Simulation summary

DD-PBE0 on HSE06 geometries gives a defect pair of a Si-on-Hf antisite and a Si-on-Hf antisite in hafnium orthosilicate (HfSiO$_{4}$) (I4$_{1}$/amd) (charge +1, spin 1/2, about C1 symmetry, nucleus: O with 1 Si at 1.63 Å and 2 Hf at 2.12 to 2.28 Å, 2.8 Å from the atom with the most spin) a ¹⁷O isotropic hyperfine coupling constant of -4.80 MHz, an A$_{dip}$(¹⁷O) (A∥ = A$_{iso}$ + 2A_dip) of -4.20 MHz, a ¹⁷O nuclear quadrupole coupling e²Qq/h of 2.84 MHz and a Voronoi spin population of the atom of 0.021 electrons.
RPBE on r2SCAN geometries predicts that vacancy-assisted Fe migration in IrAl intermetallic (Pm$\bar{3}$m) (on Ir's site, paired with a vacancy of Ir) (remark: not checked against measurements; may not be converged with the cell's size) has a solute–vacancy binding energy (positive = attractive) of -0.07 eV.
rev-vdW-DF2 predicts that the band of the O-H stretch of OH bonded to Si (one mode per cell) at the reacting site after the step O-SiMe3* + AlCl3 → O-AlCl2* + SiMe3Cl (earlier: SiMe3(NMe2) binds at O-H and loses NMe2 as HNMe2) on SiO$_{2}$(101) (α-cristobalite, 4.9 single silanols/nm²) (1.6 nm² cell) (remark: not checked against measurements; the product may have lower forms) has an IR band intensity per simulation cell (electric field along the surface normal) of 7.4 km/mol.
harmonic transition-state theory on RPBE//rev-vdW-DF2 predicts that Al(CH$_{3}$)F$_{2}$(a) → AlF$_{2}$(a) + CH$_{3}$(a) on the platinum (111) surface has a log10 of the reverse rate constant in s⁻¹ at 300 °C, per site at unit coverages of 8.1 and a log10 of the fraction of gas-phase collisions with the surface that lead to reaction at 300 °C of 0.0.
DD-PBE0 + transition-state theory with r2SCAN prefactors predicts that one H substituting for O in amorphous In-Ga-Zn oxide (In:Ga:Zn = 2:1:1) (mean over sites) (remark: a learned potential made the glass; not checked against measurements) has a log10(k/s⁻¹) of the lowest-barrier metal-to-metal H hop at 100 °C, q = +1 of -9.6 and a log10(k/s⁻¹) of the lowest-barrier metal-to-metal H hop at 400 °C, q = +1 of 0.6.
LDA on r2SCAN+rVV10 geometries predicts that a shorted capacitor of polar (Pca21) Hf0.5Zr0.5O2 (111) between Ir(111) electrodes (6 cation planes thick, ordered alloy, fcc Ir strained to fit the film, abrupt single-domain model, polarization counted from cubic fluorite, with 1/2 O added for each outermost cation at its top interface, at the top electrode) (remark: the same calculation in r2SCAN+rVV10 missed its lab check; includes any change in the interface's bonding) has an electron barrier with polarization pointing away from the electrode minus that with it pointing toward the electrode of 0.24 eV.
HSE06 hybrid DFT predicts that a Si atom (bonded to 2 O at 1.61 Å, 1 H at 1.69 Å and 1 Ge at 2.35 Å; bonded to the added H; 0.2 Å into the Si0.5Ge0.5 from the interface) at interstitial H (charge +1; 1.8 Å into the Si0.5Ge0.5 from the interface) in a stack of SiO$_{2}$ on Si$_{0.5}$Ge$_{0.5}$(001) pseudomorphic to Si (remark: one small model of the interface; the alloy is an ordered stand-in; includes a wider rearrangement of the stack) has a q$_{IAO}$(Si) in the ground state of 1.28 e.
HSE06 on r2SCAN+rVV10 geometries predicts that monoclinic Y:HfO$_{2}$ (space group P21/c) with 12.5% Y on the cation sublattice, 3.12% compensating vacancies on the O sublattice and sequential dopant filling of adjacent cation layers perpendicular to the polar phase's c axis (stress-free, Hf28Y4O62 cell) (remark: not checked against measurements; a more distorted form of the stress-free polar phase is lower) has a relative energy (polar Pca2_1 phase = 0) of -44.9 meV per formula unit.